DFT results

Task: estimate the HSE06 hybrid DFT result for a regular C-C bond with added F near the interface of SiO2 on the polar faces of 4H-SiC (model 4) (1.1 Å into the 4H-SiC from interface 1, the Si face, (0001), of 4H-SiC against SiO2) (remark: one site in one model; the passivant doesn't stay bonded at the defect; its depth differs with its charge; not checked against measurements).
Answer: binding energy (positive if bound) relative to interstitial F 7.2 Å into the 4H-SiC, Fermi level at mid-gap of 4H-SiC 2.71 eV and E$_b$ (positive = bound) vs. F_i at 7.2 Å depth in 4H-SiC, E$_F$ = E$_{CBM}$ of 4H-SiC 2.71 eV